Simulation summary

| Crystal | System | Functional | Remark | Result |
|---|---|---|---|---|
| α-gallium(III) nitride | pair made of the N vacancy and the Ga vacancy (V_N–V_Ga), charge -2, atom: N with 3 Ga at 1.85 to 1.86 Å, 2.1 Å from the defect | HSE06 ΔSCF on r²SCAN geometries | such values missed their lab check | N 1s core-level shift (CLS) referenced to the ideal bulk crystal -2.23 eV |
| clean W(110) | N atom (in C8H24N4Ta; bonded to 2 C and Ta) of reacted Ta(NMe2)5 (split into C8H24N4Ta (on W) and C2H6N (on W)), adsorbed at an areal density of 0.88/nm² | r²SCAN ΔSCF on r²SCAN+rVV10 geometries | not checked against measurements; other products may be lower; the hole is probably overscreened in this small cell; a charge-transfer final state, so the main line may lie higher | N 1s binding energy plus the adsorbate-free surface's work function, minus the mean 1s binding energy of the inequivalent N atoms bonded to 2 C and Ta in gas-phase Ta(NMe2)5 0.10 eV; final-state (screening) part of the N 1s shift (relative to N bonded to 2 C and Ta in gaseous Ta(NMe2)5, the mean over its unlike such atoms, after adding the adsorbate-free surface's work function) -1.63 eV |